DFT results

formula & space group & case & functional & remark & result & experiment \\
\hline
tetragonal InAg$_{8}$ & #139 & (100)-oriented surface, thickness t = 8.7 Å & r²SCAN+D3(BJ)-ATM & - & electronic density of states near the Fermi level (within about 0.2 eV) 0.306 states/eV per atom & - \\
La2PbTiO6 & R3 & F substituting for O (site 1 of 2), 1 in 24 & WC & - & calculated largest energy gap near the Fermi level 1.844 eV; calculated HOMO-LUMO energy gap ΔE$_{HL}$ 0.465 eV & - \\
monoclinic Ni$_{2}$HfTe$_{3}$ & #12 & - & optPBE-vdW & - & electronic density of states near the Fermi level (within about 0.4 eV) 0.812 states/eV per atom & - \\
rhombohedral YBr$_{3}$ & #148 & 2D sheet, 3-layer & rVV10 & - & calculated smallest direct gap 3.825 eV & - \\
monoclinic BeCdMg$_{4}$S$_{3}$Te$_{3}$ & #8 & - & PBEsol & - & conduction-band effective mass 0.22 m0 & - \\
cubic AlAu$_{2}$ & #225 & (110)-oriented surface, thickness t = 17.0 Å & HSE03 & doubtful: it includes the strain energy of another functional's geometry & surface energy per unit area 0.84 J m⁻² & - \\
monoclinic Ga$_{2}$Ag$_{7}$Au$_{2}$ & #12 & (110)-oriented surface, thickness t = 9.3 Å & PBEsol & - & work function Φ 4.57 eV & - \\
CaYIr & F-43m & (110) surface, 7.1 Å film & optB86b-vdW & doubtful: it includes the strain energy of another functional's geometry & surface energy per unit area 1.10 J m⁻² & - \\
tetragonal Ir$_{4}$MnCa$_{2}$P$_{3}$ & #115 & Cu$_{\mathrm{Ir}}$ (site 2 of 3), doped with 25% copper & HSE06 & not the ground state & electronic density of states near the Fermi level (within about 0.4 eV) 0.374 states/eV per atom; spin polarization around the Fermi energy -0.47 %; total magnetic moment per cell 4.049 μ_B; largest local magnetic moment (spin contribution) 4.024 μ_B & - \\
monoclinic B$_{5}$As$_{3}$Sb$_{2}$ & #5 & (100)-oriented surface, thickness t = 3.9 Å & PBEsol & - & surface energy per unit area 1.58 J m⁻² & - \\
CoIrF6 & R-3 & neutral F vacancy, 32-atom cell & r2SCAN & - & avg. 1NN radial relaxation around the defect (+ outward, − inward) 0.074 angstrom; max. displacement of host atoms 0.180 angstrom & - \\
In2SnTeO8 & Cmmm & (100) surface, 10.0 Å film & r2SCAN & - & ⟨d$_{NN}$⟩ 1.976 angstrom; separation of the film's two opposite outermost atomic planes 9.453 angstrom; minimum nearest-neighbour distance 1.873 angstrom & - \\
CeO & Fm-3m & neutral Ce vacancy, 32-atom cell & HSE06 & - & electronic density of states near the Fermi level (within about 0.4 eV) 0.529 states/eV per atom & - \\
trigonal Sn$_{2}$Cu$_{3}$Ni$_{6}$Sb & #164 & (10-10)-oriented surface, thickness t = 3.6 Å & PBEsol & - & work function Φ 4.44 eV & - \\
monoclinic Al$_{3}$Ga$_{2}$P$_{5}$ & #5 & (100)-oriented surface, thickness t = 4.3 Å & PBEsol+D3(BJ) & - & conduction band minimum below the vacuum level 4.37 eV & - \\
ScIn5CN5 & P1 & far pair & OFR2 & doubtful: it includes the strain energy of another functional's geometry & binding energy E$_{b}$ of the defect pair (negative for attraction) -0.644 eV & - \\
Fe & R-3m & (0001) surface, 13.5 Å film & LDA & doubtful: it includes the strain energy of another functional's geometry & surface energy per unit area 3.30 J m⁻² & Fe (δ, Im-3m): mean surface energy 1.91 J/m² (at melting point, in argon, zero creep) \\
tetragonal HfY$_{4}$N$_{5}$ & #87 & P$_{\mathrm{N}}$ (next to 2 Hf and 4 Y), sublattice concentration 1/15 & HSE06 & - & electronic density of states near the Fermi level (within about 0.4 eV) 0.124 states/eV per atom & - \\
monoclinic ReKO$_{4}$ & #15 & Cs$_{\mathrm{K}}$, sublattice concentration 1/4 & r²SCAN0 & - & calculated largest energy gap near the Fermi level 6.446 eV; calculated HOMO-LUMO energy gap ΔE$_{HL}$ 6.446 eV & - \\
trigonal AlGa$_{5}$P$_{3}$As$_{3}$ & #156 & Zn$_{\mathrm{Ga}}$ (site 1 of 5), sublattice concentration 1/15 & r2SCAN & - & substitutional energy 0.79 eV & - \\
CsAgCl2 & - & (001) film, about 11 Å thick, with Au for the outermost Ag & r2SCAN & - & conduction band minimum below the vacuum level 3.34 eV & - \\
rhombohedral Ga$_{4}$BAs$_{4}$Sb & #160 & Sb$_{\mathrm{As}}$ (q = 0) (site 3 of 4), supercell of 40 atoms & HSE06 & - & calculated HOMO-LUMO energy gap ΔE$_{HL}$ 0.000 eV & - \\
monoclinic Cu$_{2}$Ni$_{5}$ & #12 & - & PBEsol & - & electronic density of states near the Fermi level (within about 0.4 eV) 1.377 states/eV per atom; spin polarization around the Fermi energy -48.19 %; largest local magnetic moment (spin contribution) 0.555 μ_B & - \\
CsK4CuBi2 & R-3m & - & PBEsol+D3(BJ) & - & mixing energy relative to Cs$_{5}$CuBi$_{2}$ and K$_{5}$CuBi$_{2}$ in the R-3m structure -9.348 meV atom⁻¹ & - \\